[PBEsol] AlN (aluminium nitride), nanosheet: ionization energy = 5.42 eV
[PBEsol] (11-20) ordered AlP₀.₅As₀.₅ surface [R3m, rhombohedral], film 13.8 angstroms in thickness: ionization energy = 5.49 eV
[PBE] (110) Ba₂S₃ surface [I4₁md, tetragonal], film 8.6 angstroms in thickness: ionization energy = 4.14 eV
[PBEsol] (11-20) Li₂NbBiO₆ surface [R-3, rhombohedral], film 10.4 angstroms in thickness: ionization energy = 7.17 eV